Computed values

When the complex formed by zinc on a lattice site and an interstitial cobalt atom in silicon-I (total magnetic moment 1 μB for q = 0 and 2 μB for q = -1) is calculated with r2SCAN + one-dimensional multiphonon theory with HSE06 coupling (remark: the spin is unsure; from an extrapolated curve; other routes probably dominate; such values missed their lab check badly, and real capture can be far faster), the direct non-radiative multiphonon capture cross-section for electrons at room temperature, defect initially in charge state 0 is 9.3e-22 cm².
We ran DD-PBE0 on HSE06 geometries on hafnium at the magnesium position in rock salt magnesia (charge +1, spin 1/2, about D4h symmetry, nucleus: O with 6 Mg at 2.08 to 2.11 Å, 4.71 Å from the atom with the most spin, mean of 8 alike) and found that its ¹⁷O hyperfine coupling (Axx + Ayy + Azz)/3 is -1.21 MHz, its A_dip(¹⁷O) (A∥ = A_iso + 2A_dip) is -0.21 MHz, its ¹⁷O quadrupole coupling constant is 0.14 MHz and its net spin within the atom's Voronoi cell is 0.001 electrons.
We ran PBEsol ΔSCF on r2SCAN geometries on an added O atom (bonded to 1 Al at 1.86 Å and 3 Mo at 2.08 to 2.19 Å; 1.1 Å outside the electrode's outer plane) at interstitial O (1.1 Å outside the electrode's outer plane) in a stack of sandwich of non-crystalline Al₂O₃ between molybdenum (110) slabs enriched in oxygen by 6.2 atoms per nm² (remark: atoms' shifts narrowly missed their lab check; one small model of the interface; the stack has a lower, rebuilt form; the oxide's binding energies are probably too high) and found that its O 1s XPS peak position in binding energy (EF = 0, calibrated to one measured peak) is 530.96 eV.
When the gas-phase conversion of Ta(CH₃)(NH₂)₂Cl₂ to Ta(NH₂)₃Cl₂ via protonolysis by NH₃ with release of CH₄ is calculated with PW6B95-D3(BJ)//ωB97X-D3(BJ) (remark: the same calculation in ωB97M-V missed its lab check on transition metals' reaction enthalpies), the molar reaction enthalpy ΔrH at T = 298 K is -107.8 kJ mol⁻¹.